Simulation summary

At the MS1 level, intermetallic Ba₂SrPd₆Sn₃ in C2/m, No. 12 shows a D(E) averaged from about 0.4 eV below to about 0.4 eV above EF of 0.515 states/eV per atom.
At the DFT (LDA) level, intermetallic Mn₃Fe₂NiAl₆ in Cmmm, No. 65 shows a D(E) averaged from about 0.4 eV below to about 0.4 eV above EF of 0.662 states/eV per atom, a spin polarisation in the vicinity of the Fermi level of -30.47 % and a maximum spin magnetic moment on a single atom of 2.189 μ_B.
According to DFT (r2SCAN), K₃RbN₄F₂ in Cm, No. 8 has a D(E) averaged from about 0.4 eV below to about 0.4 eV above EF of 0.386 states/eV per atom, a highest Gamma-point phonon wavenumber of the calculated cell of 1942 cm-1 and a formation energy referenced to the C2/m phases of K₂N₂F and Rb₂N₂F of 3.526 meV/atom.
According to AM05, the zirconium aluminum carbide Zr₂AlC in C2/m, No. 12 has a D(E) averaged from about 0.4 eV below to about 0.4 eV above EF of 0.426 states/eV per atom.
According to DFT (LDA), K2GaBC2 in C2/m has a D(E) averaged from about 0.4 eV below to about 0.4 eV above EF of 0.179 states/eV per atom.
According to DFT (r2SCAN), Ru6Zn4SiGe in C2/m has a D(E) averaged from about 0.4 eV below to about 0.4 eV above EF of 0.938 states/eV per atom, a highest Gamma-point phonon wavenumber of the calculated cell of 366.5 cm-1 and a formation energy referenced to the Cmmm phases of Ru₃Zn₂Si and Ru₃Zn₂Ge of 2.501 meV/atom.
According to DFT-PBEsol, intermetallic RhNiMg₂ in P4/mmm, No. 123 has a D(E) averaged from about 0.4 eV below to about 0.4 eV above EF of 0.520 states/eV per atom.
At the DFT (r2SCAN) level, the iron nitride Fe₃N₂ in I4/mmm, No. 139 (-0.75% uniaxial strain along [100]) (remark: not the ground state; doubtful: the cells may be in different spin or electronic states, so their differences needn't come from the stated change) shows a D(E) averaged from about 0.4 eV below to about 0.4 eV above EF of 0.719 states/eV per atom, a highest Gamma-point phonon wavenumber of the calculated cell of 613.6 cm-1, a maximum spin magnetic moment on a single atom of 2.951 μ_B, an E_strained − E_unstrained of -7.268 meV/atom and a uniaxial normal stress (compression negative) of -0.851 GPa.
According to DFT (r2SCAN), intermetallic LaYCu₂In₆ in Amm2, No. 38 has a D(E) averaged from about 0.4 eV below to about 0.4 eV above EF of 0.284 states/eV per atom, a highest Gamma-point phonon wavenumber of the calculated cell of 231.3 cm-1 and a formation energy referenced to the I4mm phases of LaCuIn₃ and YCuIn₃ of 4.923 meV/atom.
According to hybrid DFT (HSE06), the titanium zirconium nitride TiZr₂N in Immm, No. 71 has a D(E) averaged from about 0.4 eV below to about 0.4 eV above EF of 0.441 states/eV per atom and a highest Gamma-point phonon wavenumber of the calculated cell of 633.1 cm-1.
At the hybrid DFT (HSE06) level, Ru₂SrSiAs in I4mm, No. 107 shows a D(E) averaged from about 0.4 eV below to about 0.4 eV above EF of 0.350 states/eV per atom.
At the HISS level, intermetallic GdSc₄ in I4/mmm, No. 139 shows a D(E) averaged from about 0.4 eV below to about 0.4 eV above EF of 0.834 states/eV per atom, a spin polarisation in the vicinity of the Fermi level of 15.16 % and a maximum spin magnetic moment on a single atom of 7.525 μ_B.
According to DFT-PBEsol, the iron telluride FeTe₅ in C2/m, No. 12 has a D(E) averaged from about 0.4 eV below to about 0.4 eV above EF of 0.767 states/eV per atom, a spin polarisation in the vicinity of the Fermi level of -13.47 %, a highest Gamma-point phonon wavenumber of the calculated cell of 235.4 cm-1 and a maximum spin magnetic moment on a single atom of 2.258 μ_B.
According to r2SCAN+SOC, Ti₆CN₅ in P-3m1, No. 164 has a D(E) averaged from about 0.4 eV below to about 0.4 eV above EF of 0.374 states/eV per atom.
At the AM05 level, the cadmium tantalum aluminum boride Cd₂TaAlB₈ in P6/mmm, No. 191 shows a D(E) averaged from about 0.4 eV below to about 0.4 eV above EF of 0.180 states/eV per atom.
At the DFT-PBEsol level, YTi2Ir2 in Fmmm shows a D(E) averaged from about 0.4 eV below to about 0.4 eV above EF of 0.876 states/eV per atom.